DFT results

Task: estimate the r2SCAN+rVV10 result for the reaction N-H* + MoO2Cl2 → N-MoO2Cl* + HCl at a full inhibitor layer of HCOOH (bound by HCOOH + NH2* → CHO2* + NH3; 4.3 per nm²), less one molecule per cell, on non-crystalline Si₃N₄ with 4.3 surface NH₂ and 4.3 surface NH per square nanometer (1.16 nm² supercell) (remark: one patch of a glass that a learned potential made; the slab has a lower form).
Answer: Bader charge of the reacting N atom at the transition state -1.94 e, Bader charge of the reacting H atom at the transition state 0.44 e, Bader charge of the reacting Mo atom at the transition state 2.51 e and Bader charge of the reacting Cl atom at the transition state -0.60 e